When the (100) surface of HfO2 (P42/nmc) (3.5 Å film) is calculated with DFT-LDA, the E_vac − E_CBM is 2.5 eV. When HfO2 (phase not stated) is measured, the electron affinity is 2.7 eV. We ran HSE06 hybrid DFT on a free-standing 2D crystal of 2H-SnS2 (number of layers: 1) and found that its E_vac − E_CBM is 4.9 eV. When SnS2 (P-3m1) is measured, the electron affinity is 4.2 eV.